DFT results

The (Cl$_{O}$–N$_{O}$) defect complex in monoclinic zirconium(IV) oxide (charge +3, spin 1/2, on the O site with 3 Zr at a mean 2.09 Å and the O site with 3 Zr at a mean 2.09 Å, about C1 symmetry, nucleus: Cl with 4 Zr at 2.45 to 2.97 Å and 3 O at 2.62 to 2.80 Å, part of the defect, 2.99 Å from the atom with the most spin) was studied in r2SCAN on HSE06 geometries, where its eQV_zz/h for ³⁵Cl equals 14.1 MHz and its atomic spin population (Voronoi partitioning) equals 0.006 electrons.